First-principles data

an α-In2Se3-type In2S3 bilayer with the fourfold sides facing outward, sliding AbBcA BaCcB → AbBcA CbAaC (at -4% biaxial strain, sites lettered from the bottom, anions in capitals) was studied in r2SCAN+rVV10 (remark: not checked against measurements; a layer's own planes slip at some shifts, so it may keep its form only by symmetry), where its shear domain wall energy (Frenkel-Kontorova model) equals 0.692 eV/nm, its tensile domain wall energy (Frenkel-Kontorova model) equals 1.298 eV/nm and its tensile DW width (FK model) equals 7.66 nm.